the reaction SiH4* + F* → SiH3* + HF* on Mo(110) precovered with 10.7 F per nm² (1.12 nm² cell) was studied in RPBE//rev-vdW-DF2 (remark: an adsorbed state may be short-lived; the layer rearranges into a higher form than its reference, and a lower one may exist; the layer has a lower arrangement that the search missed; the barrier may be too high, as the path starts above the reactants' lowest state; only an estimate, as no saddle converged), where its reverse E_a relative to isolated adsorbed products equals 1.76 eV.
Within RPBE//rev-vdW-DF2, the reaction Si2H6* → SiH3SiH2* + H* on Rh(111) precovered with 4.0 Cl per nm² (1.01 nm² cell) (remark: a bond is so stretched that an adsorbate may be little more than its pieces; an adsorbed state may be short-lived; the saddle is mainly another motion than the bond's breaking) is found to have a reverse E_a relative to isolated adsorbed products of 2.67 eV.